| formula | symmetry | system | theory | remark | result |
|---|---|---|---|---|---|
| aluminium nitride | - | (V_{N} + Hf_{Al}) complex, μ_tot(q = 0) = 2 μB, μ_tot(q = -1) = 1 μB | DFT-r2SCAN | such values missed their lab check | emission linewidth at 0 K for hole capture by the -1 charge state 0.51 eV |
| alpha-quartz silicon(IV) oxide | - | (Mg_{Si} + Ge_{Si}) complex, charge -1, spin 1/2, about C1 symmetry, nucleus: Ge with 4 O at 1.73 to 1.74 Å, part of the defect, 1.74 Å from the atom with the most spin | PBEsol on HSE06 geometries | HSE06, which gave the structure, may spread the hole too far | ⁷³Ge NQCC (eQV_zz/h) 23.3 MHz; N↑ − N↓ in the atom's Voronoi cell -0.002 electrons |
| amorphous indium gallium oxide with an atomic In:Ga ratio of 1:1 | - | Ga atom (bonded to 4 O; 2.93 Å from the defect) at an O vacancy (charge +2; the missing O was bonded to 1 In and 2 Ga; nearest metals Ga at 1.8 Å, In at 1.9 Å, Ga at 2.9 Å, Ga at 3.2 Å and In at 3.7 Å) | DFT-r2SCAN | not checked against measurements; a learned potential made the glass; without the cell's charged background, about 0.2 eV higher per unit of positive charge; with the core hole its sign may differ | initial-state Ga 1s core-level shift (CLS) from the mean Ga binding energy in the defect-free film -0.09 eV; initial-state Ga 1s core-level shift (CLS) from the same atom's binding energy in the pristine structure -0.01 eV |
| monoclinic gallium sesquioxide | - | (Zn_{Ga} + Ge_{Ga}) complex, global-minimum configuration found for each charge state | DFT-HSE06 | the pair may not be bound; not checked against measurements | E(+2/+1) - E_VBM 0.30 eV; pressure coefficient of the (+2/+1) transition level relative to the valence band maximum -9 meV/GPa; pressure coefficient of the depth of the (+2/+1) charge transition level below the conduction band edge 56 meV/GPa |
| H3PO4-facilitated water attack on cluster-modeled SiCN (Si(OH)3-NHSi(CH3)3) with Si-N bond rupture in an aqueous medium | - | explicit solvation by 3 further H2O, 1 mol dm⁻³ etchant, by an associative mechanism | LC-ωPBE-D3(BJ)/SMD//B3LYP-D4 | this method missed its lab check; the change with temperature is unreliable; ωB97M-V's Si-N barriers are far below those from measured etch rates | log10 k (Eyring, per bond, k in s⁻¹, 80 °C, 1 M etchant) 6.2; log10 k (Eyring, per bond, k in s⁻¹, 160 °C, 1 M etchant) 5.4 |
| α-quartz germanium(IV) oxide | P3_121 | Cu_{i} center, most stable configuration on the diffusion path | DFT-PBEsol | a rival form or path lies close; the supercell may bias an open shell's anisotropy; not checked against measurements | min eig(P_ij), elastic dipole tensor, q = +2, E_F − E_VBM = 0 (positive for expansion) -1.1 eV; middle principal elastic dipole moment at charge +2, Fermi level at VBM (sign convention: positive expands the crystal) 0.4 eV; maximum principal elastic dipole, charge +2, E_F − E_VBM = 0 (positive for expansion) 4.1 eV |
| a-Si3N4 with 4.3 NH2 sites/nm² and 4.3 NH sites/nm² | - | band of the C-H stretch of CH3 bonded to N (the highest in wavenumber of 3 such; 2 modes per cell) at the reacting site after the step N-H* + Hf(NMe2)4 → N-Hf(NMe2)3* + HNMe2, 1.2 nm² per periodic cell | r2SCAN+rVV10 | such values missed their lab check in r2SCAN+rVV10; one small patch, and a learned potential made the glass; the product may have lower forms | ν̃_harm of the band's lowest-wavenumber component 3064 cm-1; harmonic frequency ω of the band's highest-frequency mode 3077 cm-1; harmonic frequency ω seen with the IR field perpendicular to the surface plane 3064 cm-1; band position (harmonic, electric vector parallel to the surface) 3074 cm-1 |
| SiO2 on Si0.75Ge0.25(001) coherently strained to Si | - | Si dangling bond (backed by two Si and one Ge, a centre of the Pb family) near the interface, 0.9 Å into the Si0.75Ge0.25 from interface 1, total charge 0, reaction: Si-F + H2O → Si-OH + HF | r2SCAN+rVV10 | one path at one site in one model; not checked against measurements | E(TS) w.r.t. isolated passivated site (q = 0) + gas-phase H2O 0.64 eV; energy of the reaction end point, taking the isolated charge-neutral passivated site plus H2O(g) as zero -0.29 eV |
| amorphous multicomponent oxide with In, Ga and Zn cations in a mole ratio of 1:1:4 | - | O atom (bonded to 2 In and 2 Zn; 2.64 Å from the defect) at interstitial H (charge -1; as H on metal; nearest metals Zn at 1.6 Å, Zn at 1.7 Å, In at 2.9 Å, In at 2.9 Å and Zn at 3.0 Å) | DFT-r2SCAN | not checked against measurements; a learned potential made the glass; usually not the lowest form at this charge; without the cell's charged background, about 0.2 eV higher per unit of positive charge; with the core hole its sign may differ | initial-state O 1s core-level shift (CLS) from the mean O binding energy in the defect-free film -0.04 eV; initial-state O 1s core-level shift (CLS) from the same atom's binding energy in the pristine structure -0.09 eV |
| theta-aluminum(III) oxide | - | (N_{O} + N_{O}) complex, global-minimum configuration found for each charge state | DFT-HSE06 | not checked against measurements | relaxation volume in charge state 0 3.7 Å3; formation energy sensitivity to equibiaxial tensile strain in the (001) plane for the defect with charge 0, ∂E_form/∂ε -235 meV/%; strain derivative of the defect formation energy under uniaxial tension along [100], charge state 0 -118 meV/% |
| Ba/Nb co-substituted Pca2₁ Hf0.5Zr0.5O2 (Ba on 6.25% of cation sites, Nb on 12.5% of cation sites) | - | zero stress, one Hf13Zr13Nb4Ba2O64 SQS supercell, best unconstrained minimum-energy path found for switching 32 f.u. | r2SCAN+rVV10 | the saddle is unconfirmed | V/N_cation at the transition state 34.59 Å3; calculated band gap E_g (at the transition state) 3.3 eV |
| CH3NHCCH* dissociating to CH3NCCH* + H* on Al/Cu-terminated θ-CuAl2(101) | - | - | optB88-vdW//rev-vdW-DF2 | the same calculation in rev-vdW-DF2 missed its lab check; the surface itself rearranges | activation energy from the adsorbed reactant 1.40 eV; apparent activation energy relative to the gas-phase reactant -1.28 eV |
| Ti2AlC | P63/mmc | MAX-phase structure, in shear on (10-10) along [-12-10], other stresses relaxed | DFT-r2SCAN | not checked against measurements | shear strain (engineering) at peak stress 21 % |
| the reaction SiHCl3* → SiCl3* + H* on Si-terminated IrSi(011) (axes b < a < c) precovered with 3.8 PF3 per nm² | - | 1.57 nm² cell | optB88-vdW//rev-vdW-DF2 | the same calculation in rev-vdW-DF2 missed its lab check on clean surfaces' barriers | activation energy from the adsorbed reactant 0.41 eV; apparent activation energy relative to the gas-phase reactant -0.10 eV; change in transition-state energy from the clean surface, with both energies relative to the gas 0.36 eV |
| yttrium sesquioxide | Ia-3 | bixbyite (Ia-3), pulled along [100], other stress components allowed to relax | DFT-r2SCAN | - | ν_min of the Γ optical modes at 12.5% tensile strain, imaginary as negative 2.80 THz; ν_min of the Γ optical modes at 17.5% tensile strain, imaginary as negative 1.61 THz |
| monoclinic HfO2(010) between Mo(110) electrodes with 5.6 more O per nm² | - | Ti on Hf's site (3.2 Å into the monoclinic HfO2(010) from the electrode's outer plane; nearest its centre are Ti at 0.0 Å, O at 1.9 Å and O at 1.9 Å) in a stack | PBEsol on r2SCAN geometries | atoms' shifts narrowly missed their lab check; one small model of the interface | initial-state Hf 4f BE with the defect minus that without it, for one atom 3.3 Å from the defect center 0.00 eV; defect-induced ΔE_B(Hf 4f) (initial state, averaged over 3 atoms 3.4 Å from the defect center, lower of 2 distinct values there) -0.07 eV; defect-induced chemical shift of the hafnium 4f binding energy (initial state, one atom, higher-valued of 2 environments at 3.4 Å from the defect centre) 0.00 eV; initial-state O 1s BE with the defect minus that without it, for one atom 3.5 Å from the defect center 0.02 eV; initial-state Mo 3d BE with the defect minus that without it, for one atom 3.5 Å from the defect center 0.00 eV; initial-state Mo 3d BE with the defect minus that without it, for one atom 3.6 Å from the defect center 0.03 eV |
| ferroelectric orthorhombic hafnium(IV) oxide | - | (Zr_{Hf} + Ti_{Hf}) complex, charge +1, spin 1/2, about C1 symmetry, nucleus: Zr with 7 O at 2.01 to 2.51 Å, part of the defect, 4.68 Å from the atom with the most spin | DFT-HSE06 | hardly checked against measurements for such a metal; a lower, rearranged state exists; the isotropic part is numerically unsure by about 3 MHz; the electron may be partly the host's own; the isotropic part lacks core polarization | isotropic ⁹¹Zr HFCC -0.14 MHz |
| an extra Si atom in amorphous Ru50Ti50 | - | relaxed from the largest voids, mean over sites | DFT-r2SCAN | not checked against measurements; a learned potential made the glass; the glass settled further at some sites; some hops end in hardly any well | E_sol at the saddle point of the easiest hop, referenced to bulk Si -0.13 eV |
| SiH2Cl2 adsorbed on bare 4H-SiC(11-20) | - | coverage 0.93 per nm², reacted: split into SiH2Cl (on C and Si) and Cl (on Si), 1 Si-Cl bond opened | HSE06-D3//r2SCAN+rVV10 | the same calculation in r2SCAN+rVV10 missed its lab check; other products may be lower | reactive chemisorption energy, gas-phase reference (negative = exothermic) -3.66 eV |
| gas-phase dissociative ionization e⁻ + Y(allyl)3 → Y(allyl)2⁺ + allyl + 2 e⁻ | - | - | ωB97M-V//ωB97X-D3(BJ) | not checked against measurements | thermochemical threshold E_th(0 K) 8.21 eV |
| amorphous indium zinc oxide with an atomic In:Zn ratio of 1:3 | - | O atom (bonded to 2 In and 2 Zn; 2.61 Å from the defect) at an O vacancy holding one H (charge -1; as H on metal; the missing O was bonded to 2 In and 1 Zn; nearest metals Zn at 1.9 Å, In at 2.1 Å, In at 2.2 Å, Zn at 2.6 Å and Zn at 2.9 Å) | HSE06 on r2SCAN geometries | such values missed their lab check; a learned potential made the glass; it may ionize in a larger cell; metals trap two of the electrons, and in HSE06 such forms are almost never as stable as charge +1 | ¹⁷O QCC (C_Q) -1.87 MHz |
| amorphous In-Ga-Zn oxide (In:Ga:Zn = 1:3:6) | - | Ga atom (bonded to 4 O; 3.05 Å from the defect) at an O vacancy (charge 0; the missing O was bonded to 1 Ga and 3 Zn; nearest metals Zn at 1.5 Å, Ga at 2.2 Å, Zn at 2.4 Å, Zn at 2.6 Å and Ga at 3.1 Å) | DFT-r2SCAN | not checked against measurements; a learned potential made the glass; it may ionize in a larger cell; with the core hole its sign may differ | initial-state Ga 1s core-level shift (CLS) from the mean Ga binding energy in the defect-free film 0.30 eV; initial-state Ga 1s core-level shift (CLS) from the same atom's binding energy in the pristine structure -0.12 eV |
| gallium mononitride | F-43m | cleavage along the (110) plane, cleavage across an interplanar gap of 1.59 Å, exposing Ga and N atoms on each side | DFT-r2SCAN | - | rigid decohesion energy at an opening of 1.05 Å 3.245 J/m2; rigid decohesion energy at an opening of 1.4 Å 4.000 J/m2; rigid decohesion energy at an opening of 1.9 Å 4.595 J/m2; rigid decohesion energy at an opening of 2.6 Å 4.933 J/m2; rigid decohesion energy at an opening of 3.6 Å 5.065 J/m2; unrelaxed cleavage energy at full separation 5.102 J/m2 |
| C54 TiSi2 with Co substituted on Ti sites at the (113) twin boundary | - | areal solute density 1/0.72 nm⁻², indices referred to a cell with a < b < c | DFT-r2SCAN | not checked against measurements; the fracture surfaces are metastable | Rice-Wang strengthening energy per solute atom (positive = strengthening, negative = embrittling), solute in its most stable site on either fracture surface 0.00 eV; change in ideal work of separation per area, solute in its most stable free-surface site on either side 0.00 J/m2; free-surface segregation energy ΔE_seg^FS in TiSi2, relative to the solute on a substitutional bulk site, for the most stable site on either fracture surface (negative = segregation favored) -1.83 eV |
| vacuum-separated ZrO2 (-111) slab containing 6 cation layers and constructed from the monoclinic structure (space group P21/c) | - | bare, defects per 44 Å²: 1 Ba on Zr and 1 V_O, dopant position: cation layer 1 (surface) | r2SCAN on r2SCAN+rVV10 geometries | not checked against measurements | solution energy per Ba, taking up rock-salt BaO and giving off monoclinic ZrO2 -1.089 eV per Ba; change in the vacuum level difference across the slab relative to the undoped slab (surface closer to the dopants minus surface farther away) -1.76 eV |
| reaction Zr(N(CH3)2)3(Cp)* → Zr(N(CH3)2)2(Cp)* + N(CH3)2* on Al-terminated D023-ZrAl3(110) | - | - | rev-vdW-DF2 | this method puts whole depositions too far uphill | energy change of the surface reaction, each species adsorbed on its own -2.13 eV |
| β-PbF2(111) surface | - | reaction Pb* + 2 F* + 2 HBr(g) → Pb vacancy + PbBr2(g) + 2 HF(g) at a top Pb atom (originally bonded to 7 F), 1.35 nm² slab cell | r2SCAN+rVV10 | this method missed its lab check on which materials etch; may include a rearrangement of the surface; the vacancy's form may be peculiar to r2SCAN+rVV10 | ΔE_rxn per atom removed (overall reaction) 1.62 eV |
| cobalt monosilicide | P2_13 | B20 structure, loaded in tension along [110] under uniaxial stress | DFT-r2SCAN | - | lateral strain normal to both the tensile axis and [001] at 13.2% elongation -3.4 %; lateral strain normal to both the tensile axis and [001] at 15% elongation -4.4 % |
| clean TiN(100) | - | C atom (bonded to H and 2 C, and to Ti of the surface) of intact adsorbed (benzene)(1,3-cyclohexadiene)ruthenium, adsorption density 0.86 nm⁻² | PBEsol ΔSCF on r2SCAN+rVV10 geometries | not checked against measurements; partly dissociated, with a bond stretched by over 18% | core-level C 1s binding-energy shift (relative to C bonded to H, 2 C and Ru in gaseous Ru(C6H6)(chd), a mean over 6 such atoms, after adding the adsorbate-free surface's work function) -2.97 eV |
| rutile tin(IV) oxide | P4_2/mnm | Cu_{Sn} center, charge 0, spin 3/2, about C2v symmetry, nucleus: O with 1 Cu at 2.08 Å and 2 Sn at 2.22 Å, 2.08 Å from the atom with the most spin | DFT-HSE06 | the ground state is unsure | principal component of A(¹⁷O) with the smallest absolute value 4.06 MHz; ¹⁷O HFC principal value A_ii (second largest in magnitude) 16.7 MHz; largest-magnitude principal value of the ¹⁷O hyperfine tensor -116 MHz; core-polarization contribution to the ¹⁷O isotropic hyperfine coupling constant 41.6 MHz |
| adsorbed CH3O on Mo(110) with preadsorbed O at 6.2 atoms/nm² | - | slab cell with a surface area of 1.12 nm² | rev-vdW-DF2 | - | adsorbate net charge from Bader charge analysis -0.53 e; Δφ on adsorption -0.51 eV; highest unscaled harmonic adsorbate frequency ω_max 3045 cm-1 |
| single adatom of Sb at a step of type A (square microfacet) on Ni(111) | - | - | RPBE | - | nearest-neighbour distance to Ni at the foot of the step 2.59 Å; Bader charge at the step's foot 0.18 e; absolute Hirshfeld spin magnetic moment at the base of the step 0.01 μB |